Calculated properties

The (311) facet of Lu2ZnO4 (C2/m) (outermost layer ZnO (out of ZnO4), subsurface 3 O (out of ZnO4) and 2 Lu) was studied in r2SCAN, where its height of occupied surface states above the valence-band maximum (VBM) equals 0.22 eV and its directionally averaged tensile surface stress equals 1.2 N/m.

The (100) facet of Tl2Au2P2Se6 (C2/m) (outermost layer Tl, subsurface Se and 2 Se) was studied in r2SCAN+rVV10, where its height of occupied surface states above the valence-band maximum (VBM) equals 0.11 eV and its directionally averaged tensile surface stress equals 0.1 N/m.

The (010) facet of Bi3GaS6 (Cmc21) (outermost layer 2 S, subsurface S) was studied in r2SCAN+rVV10, where its height of occupied surface states above the valence-band maximum (VBM) equals 0.22 eV, its onset of empty surface states below the bulk CB edge equals 0.23 eV and its directionally averaged tensile surface stress equals 0.4 N/m.

The (110) facet of neodymium metaphosphate (NdP3O9) (C2221) (outermost layer NdO, subsurface 2 O) was studied in r2SCAN (remark: 4f levels left out), where its height of occupied surface states above the valence-band maximum (VBM) equals 0.58 eV, its onset of empty surface states below the bulk CB edge equals 0.42 eV and its directionally averaged tensile surface stress equals 0.4 N/m.

The (110) facet of Ba5Ru2O9(O2) (C2/c) (outermost layer Ba (out of Ba3Ru2), subsurface O, a half-occupied layer of O, 2 O, Ba2Ru2 (out of Ba3Ru2) and 2 O) was studied in r2SCAN, where its height of occupied surface states above the valence-band maximum (VBM) equals 0.22 eV, its onset of empty surface states below the bulk CB edge equals 0.17 eV and its directionally averaged tensile surface stress equals 0.4 N/m.

The (110) facet of beta-sodium aluminum dioxide (outermost layer NaO, subsurface Na) was studied in r2SCAN, where its height of occupied surface states above the valence-band maximum (VBM) equals 1.48 eV, its onset of empty surface states below the bulk CB edge equals 0.30 eV and its directionally averaged tensile surface stress equals 0.0 N/m.

The (12-1) facet of barium bromosilicate (Ba5SiO4Br6) (C2/c) (outermost layer Si, subsurface BaOBr2) was studied in r2SCAN+rVV10, where its height of occupied surface states above the valence-band maximum (VBM) equals 0.59 eV, its onset of empty surface states below the bulk CB edge equals 0.75 eV and its directionally averaged tensile surface stress equals 0.1 N/m.

Within r2SCAN, the (11-20) facet of Sr4SnO6 (R-3c) (outermost layer 2 Sr, subsurface 2 O) is found to have a height of occupied surface states above the valence-band maximum (VBM) of 0.15 eV, an onset of empty surface states below the bulk CB edge of 0.41 eV and a directionally averaged tensile surface stress of 0.2 N/m.

The (101) facet of MnAl2Te4 (I-42m) (outermost layer Te, subsurface Al) was studied in r2SCAN+rVV10, where its height of occupied surface states above the valence-band maximum (VBM) equals 0.17 eV and its directionally averaged tensile surface stress equals 0.1 N/m.

Within r2SCAN, the (101) facet of Ca4FeN4 (Ibca) (outermost layer a half-occupied layer of N, subsurface CaN) is found to have a height of occupied surface states above the valence-band maximum (VBM) of 0.18 eV, an onset of empty surface states below the bulk CB edge of 0.16 eV and a directionally averaged tensile surface stress of 0.5 N/m.

Within r2SCAN, the (011) facet of InGa3O6 (P-1) (outermost layer Ga, subsurface O) is found to have a height of occupied surface states above the valence-band maximum (VBM) of 0.43 eV and a directionally averaged tensile surface stress of -2.6 N/m.

The (-112) facet of Sb16Se21S3 (P-1) (outermost layer Se3S, subsurface Sb8Se6) was studied in r2SCAN+rVV10, where its height of occupied surface states above the valence-band maximum (VBM) equals 0.12 eV, its onset of empty surface states below the bulk CB edge equals 0.14 eV and its directionally averaged tensile surface stress equals 0.1 N/m.

Within r2SCAN, the (0001) facet of diyttrium trisulfate (Y2(SO4)3) (R-3c) (outermost layer Y, subsurface 3 O) is found to have a height of occupied surface states above the valence-band maximum (VBM) of 0.35 eV, an onset of empty surface states below the bulk CB edge of 2.21 eV and a directionally averaged tensile surface stress of 0.1 N/m.

Within r2SCAN+U, the (100) facet of iron(III) tellurate (Fe2TeO6) (P42/mnm) (outermost layer 3 O, subsurface Fe2Te) is found to have a height of occupied surface states above the valence-band maximum (VBM) of 0.32 eV and a directionally averaged tensile surface stress of 1.1 N/m.

Within r2SCAN+rVV10, the (001) facet of K2Na3SiP3 (Pnma) (outermost layer Na, subsurface P) is found to have a height of occupied surface states above the valence-band maximum (VBM) of 0.19 eV and a directionally averaged tensile surface stress of 0.1 N/m.

The (111) facet of Ba2MgSeO6 (Fm-3m) (outermost layer a half-occupied layer of Mg, subsurface Ba) was studied in r2SCAN, where its height of occupied surface states above the valence-band maximum (VBM) equals 0.13 eV and its directionally averaged tensile surface stress equals -0.6 N/m.